| compound | symmetry | case | method | remark | result |
|---|---|---|---|---|---|
| alpha-aluminum oxide | R$\bar{3}$c | $\mathrm{Mo_{Al}}$ center | hybrid DFT (HSE06) | less sure for a partly filled d or f shell; a charge may not be stable; the host's gap may be too narrow | E(−1/−2) - E$_{VBM}$ 7.72 eV; E$_{CBM}$ - E(−1/−2) 0.39 eV; E(−2/−3) - E$_{VBM}$ 7.88 eV; E$_{CBM}$ - E(−2/−3) 0.23 eV |
| amorphous InGaZnO4 of low density (4.75 g/cm³) | - | O atom (neighbours Ga at 1.81 Å (which has 4 O), Zn at 2.03 Å (4 O), In at 2.12 Å (4 O); 3.02 Å from the defect) at an O vacancy holding one H (charge +1; as H on metal; the missing O was bonded to 1 In and 2 Ga; nearest metals In at 2.0 Å, Ga at 2.7 Å, Ga at 2.9 Å, Zn at 3.2 Å and Zn at 3.3 Å) | LAK on r²SCAN geometries | such values missed their lab check; a learned potential made the glass; includes a lasting rearrangement of the glass | ¹⁷O quadrupole coupling constant (C_Q) 4.98 MHz; asymmetry parameter η of the electric field gradient tensor 0.35 |
| dissociative attachment process e + WH$_{2}$Cl$_{3}$ → H + WHCl$_{3}$⁻ in the gas phase | - | - | CCSD(T)//ωB97X-D3(BJ) | not checked against measurements; a structure keeps a stray imaginary mode | thermochemical threshold at 0 K 0.30 eV |
| single gas-phase pair of neutral Hg and Tl atoms | - | lowest electronic state found | scalar-relativistic r²SCAN | - | highest occupied orbital eigenvalue ε$_{H}$ at 2.8 Å -3.18 eV |
| H$_{2}$SO$_{4}$ attack on a Si(OSiH$_{3}$)$_{2}$F-OSiH$_{3}$ cluster representing SiO$_{2}$ with Si–O bond rupture in aqueous medium | - | 3 further explicit waters, etchant at 1 mol/L, its parts already together, associative path | ωB97M-V/C-PCM//B3LYP-D4 | this method missed its lab check | ΔG‡(25 °C, largest rise from reactants or any earlier minimum) 77.8 kJ/mol; log10 of the reaction rate per bond in 1/s from the Eyring equation at 25 °C with the preassociated etchant complex at 1 M -0.8 |
| amorphous gallium-zinc oxide (1:2 Ga:Zn) | - | Zn atom (bonded to 4 O at 1.92 to 2.08 Å), defect-free, quenched sample 1 | r²SCAN with semicore states | such values missed their lab check; a learned potential made the glass | zinc-67 quadrupolar coupling C_Q 23.5 MHz |
| (0001) surface of LaF$_{3}$ | - | reaction LaBr2* + F* + SiBr4(g) → LaBr3* + SiFBr3(g) at a top La atom (originally bonded to 9 F), 1.33 nm² cell | HSE06-D3(BJ)//r²SCAN+rVV10 | not checked against measurements | reaction energy of ligand uptake -0.78 eV |
| bare Ir(111) | - | surface Ir atom (bonded to 9 Ir, and to C and Mg of the adsorbate; 0.1 Å above the adsorbate-free surface's top heavy atom) beside intact adsorbed MgCp2, coverage 0.98 per nm² | r²SCAN on r²SCAN+rVV10 geometries | partly dissociated, with a bond stretched by over 18% | ground-state Bader charge of Ir 0.01 e; Bader charge on Ir in the core-hole state, including the charge of the hole -0.15 e |
| nickel monosilicide | Pnma | MnP-type structure, axes b < a < c, in shear on (101) along [010], other stresses relaxed | DFT (r2SCAN) | - | effective elastic constant of the slowest sound wave at shear strain γ = 10.5% 21.8 GPa |
| anatase-type TiO$_{2}$ containing 1 interstitial Li and 1 Ti-site Ga for every 8 formula units | - | lowest arrangement found, stress-free, space group P222 | DD-PBE0 on r²SCAN+rVV10 geometries | not checked against measurements | calculated bandgap energy 3.48 eV |
| a-Si$_{3}$N$_{4}$ with an areal density of 4.3 per nm² for NH$_{2}$ and 4.3 per nm² for NH | - | tetrakis(dimethylamido)hafnium adsorbed on a full inhibitor layer of butanal (bound by butanal → C4H8O*; 0.9 per nm²), 1.16 nm² cell | r²SCAN+rVV10 | not checked against measurements; one patch of a glass that a learned potential made; the slab has a lower form | E$_{ads}$ of the molecule (negative = bound) -1.19 eV |
| amorphous SiO$_{2}$ with 4.1×10¹⁴ OH/cm² | - | MoOCl4 adsorbed on a full inhibitor layer of trimethoxy(propyl)silane (bound by Si(nPr)(OMe)3 + H* → SiC5H13O2* + CH4O; 2.8 per nm²), 1.45 nm² cell | r²SCAN+rVV10 | one patch of a glass that a learned potential made; the slab has a lower form | minimum Cl(molecule)–H(inhibitor) distance 2.87 Å; vertical distance of the precursor's Mo above the undisturbed layer's highest heavy atom 1.2 Å; net charge of the adsorbed molecule by Bader charge analysis -0.02 e |
| aluminum | Fm$\bar{3}$m | substitutional-interstitial Mo-H pair (Mo on the Al site), 108-site supercell, 1.75 Å apart, sharing 4 host neighbours, H beside 5 Al | DFT (r2SCAN) | not checked against measurements | binding energy (positive for attraction) 0.218 eV |
| c-silicon | - | $\mathrm{Y_{Si}}$ center, charge +1, Y relaxed off the site | HSE06 (partly with r²SCAN force constants) + T-matrix | not checked against measurements; rough, as its electronic state depends on the k-points | phonon-scattering resonance frequency f$_{res}$ 1.9 THz |
| gas-phase proton-transfer reaction SnCl$_{2}$ + N$_{2}$H$_{4}$ → Sn(NH$_{2}$NH)Cl + HCl | - | - | PW6B95-D3(BJ)//ωB97X-D3(BJ) | - | 298 K reaction enthalpy 77.7 kJ/mol |
| Al(CH$_{3}$)$_{3}$ adsorbed on the Mo (321) facet | - | - | RPBE//rev-vdW-DF2 | the same calculation in rev-vdW-DF2 missed its lab check; some starts fell apart, so it may be short-lived | ΔE$_{ads}$ (negative for stable adsorption) -1.29 eV; E$_{f}$ [reference phases: Al(s), CH$_{4}$(g), H$_{2}$(g)] 0.82 eV |
| amorphous In-Ga-Zn oxide (In:Ga:Zn = 2:1:1) | - | O atom (bonded to 4 In; 3.78 Å from the defect) at an O vacancy (charge +2; the missing O was bonded to 1 In and 2 Ga; nearest metals Ga at 2.3 Å, In at 2.5 Å, Ga at 2.6 Å, In at 3.1 Å and In at 3.6 Å) | HSE06 on r²SCAN geometries | such values missed their lab check; a learned potential made the glass | ¹⁷O quadrupole coupling constant (C_Q) 2.80 MHz |
| 4H-silicon carbide | - | $\mathrm{v_{Si}}$–$\mathrm{B_{Si}}$, on the hexagonal site of Si and the hexagonal site of Si, net spin 1 μB at charge 0 and 0 μB at charge -1 | DD-r²SCAN | the same atoms are lower as another defect; may be a broken-symmetry spin state; the spin is unsure; such values missed their lab check | spectral width of the emission at T = 0 K (e⁻ capture, initial q = 0) 0.49 eV; free-to-bound emission linewidth at 0 K (hole capture in charge state -1) 0.36 eV |
| reaction Ru(dmbd)* → Ru* + dmbd* on Ru(10-11) | - | dmbd: 2,3-dimethylbutadiene | RPBE//rev-vdW-DF2 | this method puts whole depositions too far uphill | reaction energy at infinite separation of the adsorbed species -0.13 eV |
| amorphous HfO2 with 6.7 OH per nm², carrying the product of O-H* + RuO4 → O-RuO3(OH)* | - | reaction RuO3(OH)* + H2 → (RuO3(OH)·H2)* (with its H-H bond parted), 1.19 nm² cell, gas at 10 Pa | transition-state theory on optB88-vdW//r²SCAN+rVV10 | not checked against measurements; one patch of a glass that a learned potential made | log10 of net reaction events per site per second at 150 °C, disregarding competing reactions 1.3; log10 of net reaction events per site per second at 250 °C, disregarding competing reactions 1.6; log10 of net reaction events per site per second at 350 °C, disregarding competing reactions 1.9; log10 of net reaction events per site per second at 450 °C, disregarding competing reactions 2.0 |
| single gas-phase pair of neutral Sr and Bi atoms | - | lowest electronic state found, relative to the separate atoms | scalar-relativistic LDA | not checked against measurements; lacks spin-orbit coupling, which matters here | E$_{int}$ at R = 1.8 Å 13.66 eV; E$_{int}$ at R = 2 Å 5.863 eV; E$_{int}$ at R = 2.2 Å 1.915 eV; E$_{int}$ at R = 2.4 Å 0.034 eV; E$_{int}$ at R = 2.6 Å -1.035 eV; E$_{int}$ at R = 2.8 Å -1.534 eV |
| single N-for-O substitution in an amorphous oxide with cation composition In:Ga:Zn = 1:3:2 | - | - | DFT (r2SCAN) | a learned potential made the glass; not checked against measurements, and a related check on crystals missed; a single hole may be bound too weakly | standard deviation over sites of the effective correlation energy U 0.57 eV |
| monoclinic HfO2(010) between TiN(001) electrodes with 3.7 more O per nm² | - | added C atom (bonded to 5 Ti at 2.08 to 2.13 Å; in the electrode's outer plane) at C on N's site (in the electrode's outer plane) in a stack | LAK ΔSCF on r²SCAN geometries | atoms' shifts narrowly missed their lab check; one small model of the interface; the oxide's binding energies are probably too high | C 1s core-level binding energy referenced to E$_{F}$ and calibrated against one experimental peak 281.82 eV |
| m-ZrO$_{2}$ (111) slab in vacuum (P21/c, 8 cation layers) | - | with 4 × (O replaced by 2 F) on each face per 49 Å² cell | one-shot HSE06 on r²SCAN+rVV10 orbitals and geometries | not checked against measurements; the k-mesh can miss a band edge | depth of the bulk conduction band minimum below the mean vacuum level of the two faces 5.21 eV |
| Pca2₁ HfO$_{2}$ with 12.5% Nd on cation sites, compensated by vacancies on 3.12% of O sites | - | stress-free, one quasi-random Hf28Nd4O62 cell, single domain, axis 1 the long one and 3 along the polarization as counted from fluorite | DFT (r2SCAN) | not checked against measurements; the polar phase is strongly distorted | stiffness matrix element C11 291 GPa; stiffness matrix element C22 395 GPa; stiffness matrix element C33 382 GPa; stiffness matrix element C23 132 GPa; stiffness matrix element C13 84 GPa; stiffness matrix element C12 120 GPa |
| gas-phase dissociation AsCl2(NHtBu) → AsCl2 + NHtBu | - | - | PBE0-D3(BJ)//ωB97X-D3(BJ) | not checked against measurements | 0 K bond dissociation energy 2.74 eV |
| the reaction Co(iPr-dad)* → Co* + iPr-dad* on Co/Si-terminated CoSi(100) | - | iPr-dad: 1,4-diisopropyl-1,4-diazabutadiene | RPBE//rev-vdW-DF2 | this method puts whole depositions too far uphill | reaction energy at infinite separation of the adsorbed species 0.81 eV |
| gas-phase dissociative ionization e⁻ + NMe2Pr → CH3NCH2CH2CH3 + CH3⁺ + 2 e⁻ | - | parent molecule: N,N-dimethylpropylamine | ωB97M-V//ωB97X-D3(BJ) | - | thermochemical threshold at 0 K 12.98 eV |
| indium antimonide | F$\bar{4}$3m | intrinsic stacking fault (ISF) on (111) | DFT (r2SCAN) | - | planar fault energy 33.8 mJ/m²; unrelaxed fault energy 34.5 mJ/m² |
| oxygen vacancy near the a-Al$_{2}$O$_{3}$/a-InGaZn$_{4}$O$_{7}$ interface | - | 0.4 Å into the amorphous Al2O3 from interface 2 | hybrid DFT (HSE06) | one site in one model; one charge is only metastable; a nearby site is lower; a lower state of another sort isn't counted; includes a wider rearrangement of the stack; an unsure charge correction; a lower structure may be missing; this method missed its lab check | defect level (+2/+1) above E$_{V}$ of a-InGaZn$_{4}$O$_{7}$ 3.92 eV; defect level (+2/0) above E$_{V}$ of a-InGaZn$_{4}$O$_{7}$ 3.07 eV |
| Sc-doped wurtzite GaN with Sc on 45.8% of cation sites | - | stress-free, one quasi-random Ga26Sc22N48 cell | r²SCAN+rVV10 | - | crystal density 4.783 g/cc; effective polar-mode frequency perpendicular to the c-axis 537 cm⁻¹; ω$_{eff}$,∥ of the polar phonons (∥ c) 444 cm⁻¹ |
| La$_{3}$MgBi$_{5}$ | P6$_{3}$/mcm | r2SCAN structure | r²SCAN with spin–orbit coupling + Boltzmann transport with a constant mean free path | not checked against measurements; without dispersion, so weakly bound layers or chains may lie too far apart | three-axis-averaged transverse orbital Δρ/ρ(0) at Bℓ = 100 T nm (ℓ the mean free path) 6.3 %; three-axis-averaged transverse orbital Δρ/ρ(0) at Bℓ = 1000 T nm (ℓ the mean free path) 150 %; longitudinal orbital magnetoresistance Δρ/ρ at Bℓ = 100 T nm, averaged over three axes 2.8 %; longitudinal orbital magnetoresistance Δρ/ρ at Bℓ = 1000 T nm, averaged over three axes 30 % |